DFT results

Within DFT (PBE), the (001) surface of Zr3CN2 [Immm] (9.9 Å film) is found to have a DOS near E_F (about ±0.2 eV) of 0.435 states/eV per atom.